| Compound | Space group | Case | Method | Remark | Result |
|---|---|---|---|---|---|
| Sc2ZrZn | P4/mmm | neutral Zn vacancy, 32-atom cell | DFT (r2SCAN) | - | mean radial displacement of the defect's first coordination shell (positive outward) 0.003 angstrom; maximum host-atom displacement 0.072 angstrom |
| TiCu2Al3 | Pm | neutral Ti-on-Al antisite (site 1 of 3), 24-atom cell | DFT (r2SCAN) | - | mean radial displacement of the defect's first coordination shell (positive outward) 0.006 angstrom; maximum host-atom displacement 0.088 angstrom |
| tetragonal Pd<sub>9</sub>CuIn<sub>2</sub> | P4/mmm | neutral point defect Cu<sub>In</sub>, 24-atom simulation cell | DFT (r2SCAN) | - | mean radial displacement of the defect's first coordination shell (positive outward) -0.038 angstrom; maximum host-atom displacement 0.060 angstrom |
| Cs2K2HgAs2 | R-3m | neutral Hg vacancy, 28-atom cell | DFT (r2SCAN) | - | mean radial displacement of the defect's first coordination shell (positive outward) -1.159 angstrom; maximum host-atom displacement 1.159 angstrom |
| Sn2Pt3SSe9 | P3m1 | neutral Se-on-Pt antisite (site 1 of 3), 45-atom cell | r²SCAN+D3(BJ) | - | mean radial displacement of the defect's first coordination shell (positive outward) 0.136 angstrom; maximum host-atom displacement 0.225 angstrom |
| orthorhombic AlVO<sub>4</sub> | Pnc2 | neutral point defect Va<sub>V</sub>, 24-atom simulation cell | hybrid DFT (HSE06) | - | mean radial displacement of the defect's first coordination shell (positive outward) 0.132 angstrom; maximum host-atom displacement 0.171 angstrom |
| V2TaNb2C5 | C2/m | neutral C vacancy (next to 2 Nb and 4 V), 30-atom cell | DFT-PBEsol | - | mean radial displacement of the defect's first coordination shell (positive outward) 0.106 angstrom; maximum host-atom displacement 0.130 angstrom |
| Y3WO7 | C2221 | neutral Y-on-W antisite, 44-atom cell | DFT (r2SCAN) | - | mean radial displacement of the defect's first coordination shell (positive outward) 0.234 angstrom; maximum host-atom displacement 0.423 angstrom |
| cubic Ta<sub>2</sub>CrFe | Fm-3m | neutral point defect v<sub>Ta</sub>, 32-atom simulation cell | DFT-PBEsol | - | mean radial displacement of the defect's first coordination shell (positive outward) 0.029 angstrom; maximum host-atom displacement 0.076 angstrom |
| Pd5Bi2 | P-1 | neutral Pd-on-Bi antisite (11-fold site), 28-atom cell | DFT (r2SCAN) | - | mean radial displacement of the defect's first coordination shell (positive outward) -0.058 angstrom; maximum host-atom displacement 0.133 angstrom |
| monoclinic SrPt<sub>3</sub>P | Pm | neutral point defect Sr<sub>Pt</sub> (12-fold site), 30-atom simulation cell | DFT (r2SCAN) | doubtful: a label or description may not fit the structure that was computed | mean radial displacement of the defect's first coordination shell (positive outward) 0.264 angstrom |
| monoclinic In<sub>5</sub>P<sub>3</sub>Sb<sub>2</sub> | C2 | neutral point defect v<sub>In</sub> (site 2 of 3), 30-atom simulation cell | DFT (r2SCAN) | - | mean radial displacement of the defect's first coordination shell (positive outward) -0.405 angstrom; maximum host-atom displacement 0.764 angstrom |
| monoclinic TaW<sub>2</sub>MoAs<sub>6</sub> | Cm | neutral point defect Ta<sub>W</sub> (6-fold site), 30-atom simulation cell | DFT (r2SCAN) | - | mean radial displacement of the defect's first coordination shell (positive outward) 0.026 angstrom; maximum host-atom displacement 0.047 angstrom |
| rhombohedral CdOsF<sub>6</sub> | R-3 | neutral point defect v<sub>F</sub>, 32-atom simulation cell | DFT (r2SCAN) | - | mean radial displacement of the defect's first coordination shell (positive outward) -0.294 angstrom; maximum host-atom displacement 0.924 angstrom |
| Ta3NbO10 | P1 | neutral O vacancy (site 1 of 10), 28-atom cell | hybrid DFT (HSE06) | - | mean radial displacement of the defect's first coordination shell (positive outward) -0.141 angstrom; maximum host-atom displacement 0.249 angstrom |
| TiTaNbIr | F-43m | neutral Ta vacancy, 32-atom cell | DFT (r2SCAN) | - | mean radial displacement of the defect's first coordination shell (positive outward) -0.111 angstrom; maximum host-atom displacement 0.310 angstrom |